crystal	symmetry	system	method	result	observed
Ca2PtRhSi2	P2_1/m	-	GGA-PBEsol	DOS near EF (about ±0.4 eV) 0.524 states/eV per atom	-
AuGaTe2	I-42d	-	DFT-LDA	atomic volume 29.2 A^3/atom	-
Cs2TaOBr5	I4mm	-	DFT-LDA	directionally averaged hole effective mass (harmonic mean) 0.861 m0	-
AgMnS2	R3m	-	r2SCAN+SOC	total magnetic moment per atom 0.82 μ_B/atom	-
Ta6FeBi2	P-62m	-	r2SCAN+rVV10	DOS near EF (about ±0.2 eV) 0.601 states/eV per atom	-
Zn6SSeTe4	Cm	-	MACE-MPA-0 (machine-learned potential)	modulus of rigidity (Hill average) 12.77 GPa; Young's modulus (Voigt–Reuss–Hill average) 32.16 GPa; Voigt-Reuss-Hill Poisson ratio ν_VRH 0.259; longitudinal sound velocity vl (polycrystalline) 2.820 km/s; polycrystalline shear wave velocity 1.608 km/s; θD from the mean sound velocity 174.4 K	-
molybdenum mononitride	P6_3/mmc	[0001], [11-20] shear strain component = +3%	GGA-PBEsol	calculated E_gap 0.00 eV	unstrained MoN (phase not stated): band gap 0 eV (a metal, no gap)
InAl3BAs5	R3m	-	GFN1-xTB (tight binding)	wavenumber of the lowest-lying optical phonon at the Brillouin zone centre (negative if imaginary) -27.48 cm^-1	-